First-principles data

| Compound | Symmetry | Case | Method | Remark | Formation energy [eV] |
|---|---|---|---|---|---|
| Nb2Ru | P-3m1, #164 | neutral V_Nb (next to 2 Nb and 6 Ru), 54-atom cell, Ru-rich | AM05 | doubtful: it includes the strain energy of another functional's geometry | 3.02 |
| HgMnSe2 | P6_3/mmc, #194 | neutral V_Se, 32-atom cell, from the pure elements | MACE-MPA-0 (machine-learned potential) | - | 1.16 |
| MnAl5 | P-62m | neutral Al vacancy (next to 10 Al and 2 Mn), 36-atom cell, Mn-rich | BEEF-vdW | doubtful: it includes the strain energy of another functional's geometry | 1.20 |
| InLa2Si2 | P4/mbm, #127 | neutral La_In, 30-atom cell, from the pure elements | SevenNet-l3i5 (machine-learned potential) | doubtful | 0.47 |
| Rh7Ta | Fm-3m, #225 | neutral Ta_Rh (next to 12 Rh), 32-atom cell, Rh-rich | MS-PBEl | doubtful: it includes the strain energy of another functional's geometry | -0.06 |
| Ge7Si5Sn2 | P1, #1 | neutral Si_Sn (site 1 of 2), 28-atom cell, from the pure elements | HSE | doubtful: it includes the strain energy of another functional's geometry | -0.13 |
| AgRh2Zn3 | Cmmm, #65 | neutral Ag_Zn (14-fold site), 24-atom cell, from the pure elements | r²SCAN | - | 1.32 |
| AuCu6Mn | P-6m2, #187 | neutral V_Cu (site 1 of 2), 24-atom cell, from the pure elements | GGA-PBEsol | not the ground state | 1.03 |